Simulation summary

hybrid DFT (HSE06) predicts that Zn on the In site (next to 3 As and 1 P) in As4Ga3In4P3 in Cm (1 in 12) has a calculated gap between the highest occupied and lowest unoccupied levels of 0.000 eV.
DFT (r2SCAN) gives Pb substituting for Ag in Cs2AgBiCl6 double perovskite in Fm-3m (1 in 4) (remark: doubtful) a net magnetic moment of the simulation cell (spin only) of 0.249 μB and a maximum local spin moment of 0.043 μB.
hybrid DFT (HSE06) gives the (100) surface of ordered Ta0.5Nb0.5N in Imm2 (7.2 Å film) an electron work function of 4.80 eV.
DFT (r2SCAN) predicts that Pd on the Rh site in Ir7La3Rh2 in C2/m (1 in 6) has an energy of substitution of -0.15 eV.
SevenNet-l3i5 (machine-learned potential) predicts that a neutral O interstitial in Rb4IrO4 in C2/m (36-atom cell, from the pure elements) has a defect formation energy of -0.85 eV.
r2SCAN+D3(BJ)-ATM+SOC predicts that a neutral Al vacancy in La3AgAl3Ge2 in P31m (27-atom cell, from the pure elements) (remark: doubtful: it includes the strain energy of another functional's geometry) has a defect formation energy of 1.00 eV.
DFT (LDA) predicts that the (001) surface of Ca4IrPt in C2/c (10.5 Å film) has an electronic density of states near the Fermi level (within about 0.2 eV) of 0.506 states/eV per atom.
vdW-DF2 gives AuPdPtZn in I4/mmm (remark: doubtful: it includes the strain energy of another functional's geometry) a mixing energy relative to Pd2AuZn and Pt2AuZn in the P4/mmm structure of -6.299 meV/atom.